DFT results

- CrMn2Co3B3 [Pmma]: r²SCAN largest atomic moment 2.82 μB, magnetisation 1.48 T, size of the spin polarisation at Fermi level 45 %, lead of parallel spins over the best other order 66 meV per magnetic atom
- Cs4In4Si4O15 [P1]: r²SCANh net magnetic moment 0.00 μB per atom
- GdZn3O4 [P21/m]: r²SCAN volume 13.1 Å³ per atom
- LiSi2N3 [Cc]: r²SCAN bulk modulus 182 GPa